First-principles data

Formula, Space group, System, Functional, Remark, Result
amorphous In-Ga-O with In:Ga = 2:1, -, "In atom (bonded to 5 O; to 6 O without the defect; 3.35 Å from the defect) at interstitial H (charge +1; as a hydroxyl; nearest metals In at 2.6 Å, In at 2.6 Å, In at 2.8 Å, Ga at 2.8 Å and Ga at 3.0 Å)", HSE06 on r2SCAN geometries, "such values missed their lab check, which had only other elements; a learned potential made the glass; the sign means little, as η is near 1", quadrupole coupling C_Q of ¹¹⁵In 167 MHz
NH₂- and NH-containing a-Si₃N₄ in a rearranged atomic configuration, -, "one impact of a neutral 25 eV H atom, normal impact, aimed 0.1 Å from the top Si atom, perpendicular distances of the path 0.60 Å to H 0.7 Å above the top and 0.66 Å to N level with the top, slab temperature 0 K, depth zero at the host's highest atom, positive into the slab, negative above", r2SCAN molecular dynamics, "one trajectory, not a mean; a learned potential made the glass", kinetic energy of the projectile (at 0.1 fs) 25.01 eV; kinetic energy of the projectile (at 1 fs) 25.01 eV; kinetic energy of the projectile (at 2 fs) 24.94 eV; kinetic energy of the projectile (at 2.9 fs) 24.32 eV; kinetic energy of the projectile (at 3.8 fs) 21.41 eV; kinetic energy of the projectile (at 4.8 fs) 18.95 eV
"Si(100)-(2×1), with one OH and one H on each dimer, and every OH on the same side of the row", -, "Cl atom (bonded to Si; one of 2 alike) of intact adsorbed SiCl2, coverage 0.85 per nm²", r2SCAN ΔSCF on r2SCAN+rVV10 geometries, "not checked against measurements; the surface is metastable, as it has a lower form; at best metastable, as a reacted form is lower", core-level Cl 2p3/2 binding-energy shift (relative to Cl bonded to Si in gaseous SiCl2) -2.87 eV; initial-state part of the Cl 2p3/2 shift (relative to Cl bonded to Si in gaseous SiCl2) -1.19 eV; final-state (screening) part of the Cl 2p3/2 shift (relative to Cl bonded to Si in gaseous SiCl2) -1.68 eV
cubic Y₂O₃, -, "Co substituting for Y (Co_Y), energetically preferred configuration in each charge state", HSE, the supercell may bias an open shell's anisotropy; not checked against measurements, transition level above the valence band top at a hydrostatic volume change of -1.5% (0/-1) 2.208 eV; transition level above the valence band top at a hydrostatic volume change of +1.5% (0/-1) 2.018 eV; transition level above the valence band top at -2% biaxial strain in the (001) plane in the most favourable orientation (0/-1) 2.231 eV; transition level above the valence band top at +2% biaxial strain in the (001) plane in the most favourable orientation (0/-1) 1.956 eV; transition level above the valence band top at -1% strain under uniaxial stress along [110] in the most favourable orientation (0/-1) 2.142 eV; transition level above the valence band top at +1% strain under uniaxial stress along [110] in the most favourable orientation (0/-1) 2.086 eV
pre-reactive complex for the oxidative addition reaction Mo(CO)₅ + H₂S → MoH(SH)(CO)₅ in the gas phase, -, spin multiplicity 1, ωB97X-D3(BJ), -, S-H distance (bond that the reaction breaks) 1.34 Å; S-H Mayer bond order (bond that the reaction breaks) 0.95; Mo-S distance (bond that the reaction forms) 2.55 Å; Mo-S Mayer bond order (bond that the reaction forms) 0.54; Mo-H distance (bond that the reaction forms) 3.21 Å; Mo-H Mayer bond order (bond that the reaction forms) 0.00
amorphous In-Ga-Zn-O (In:Ga:Zn = 5:1:3), -, "In atom (bonded to 6 O; 3.71 Å from the defect) at interstitial H (charge -1; as H on metal; nearest metals In at 1.8 Å, In at 2.0 Å, Zn at 2.5 Å, Zn at 2.7 Å and In at 2.9 Å)", r²SCAN, "such values missed their lab check, which had only other elements; a learned potential made the glass; usually not the lowest form at this charge; the sign means little, as η is near 1", quadrupole coupling C_Q of ¹¹⁵In -181 MHz; field-gradient asymmetry η 0.96
YAG (Y₃Al₅O₁₂), "Ia3̄d, cubic", "Nb substituting for Al (Nb_Al), at the 16a Wyckoff position with 6 O nearest neighbours, average distance 1.92 Å", DD-RSH-CAM, -, "distance from the Nb atom to its nearest neighbour, O (charge -1) 2.19 Å; displacement of the Nb atom from the lattice site (charge -1) 0.02 Å; distance from the Nb atom to its nearest neighbour, O (charge -2) 2.15 Å; displacement of the Nb atom from the lattice site (charge -2) 0.23 Å"
"an As dangling bond (backed by one Al, one Ga and one In) near the interface of Al2O3 on As-terminated In0.5Ga0.5As(001)", -, "1.0 Å into the In0.5Ga0.5As from interface 2, the lower As-terminated (001) face of In0.5Ga0.5As against Al2O3, total charge 0, reaction: As-H + HCl → As-Cl + H2", r²SCAN, "one path at one site in one model; an end point may not be fully relaxed; more than one step, with one saddle converged; the path dips below its end; only H's modes are counted, with one too many at the saddle; not checked against measurements", zero-point correction to the forward barrier (with hydrogen) -0.009 eV; zero-point correction to the forward barrier (with deuterium) -0.007 eV; zero-point correction to the reverse barrier (with hydrogen) -0.007 eV; zero-point correction to the reverse barrier (with deuterium) -0.005 eV; zero-point correction to the reaction energy (with hydrogen) -0.003 eV; zero-point correction to the reaction energy (with deuterium) -0.002 eV
substitutional Nb on the Ta site in amorphous Ru₃₇Ta₃₇N₂₆, -, mean of the per-site values, PBEsol on r2SCAN geometries, not checked against measurements; a learned potential made the glass; only 2 sites gave a value, substitution energy (against bulk Nb and bulk Ta) 0.05 eV
aqueous Ti-O scission with HBr as the etching species (Ti(OH)₃-OTi(OH)₃ cluster for TiO₂), -, "microsolvated by 3 additional H2O, c(preassociated etchant) = 1 mol/L, entering ligand first adds to the metal center", ωB97M-V/SMD//B3LYP-D4, "this method missed its lab check; no saddle was found, so a constrained structure stands in for it; includes the metal's uptake of water; the metal may hold too few waters; forms with a further bridge, which can be much lower, were left out", electronic energy of the second transition state relative to the separated reactants (Ti-O breaks) -62.9 kJ/mol
amorphous Ga-Zn-O with Ga:Zn = 5:1, -, "Ga atom (bonded to 4 O; 3.89 Å from the defect) at interstitial H (charge -1; as H on metal; nearest metals Ga at 1.5 Å, Zn at 2.1 Å, Ga at 2.5 Å, Ga at 2.8 Å and Ga at 2.9 Å)", r²SCAN, "such values missed their lab check; a learned potential made the glass; usually not the lowest form at this charge; the sign means little, as η is near 1", quadrupole coupling C_Q of ⁷¹Ga 20.9 MHz; field-gradient asymmetry η 0.91
amorphous In-Ga-Zn-O (In:Ga:Zn = 2:1:3), -, "In atom (neighbours O at 2.14, 2.17, 2.20, 2.23, 2.23 and 2.26 Å; nearest metal Zn at 2.98 Å), defect-free quenched configuration #3", LAK ΔSCF on r2SCAN geometries, not checked against measurements; a learned potential made the glass, core-level In 3d binding-energy shift (relative to its element's mean in the defect-free film) -0.06 eV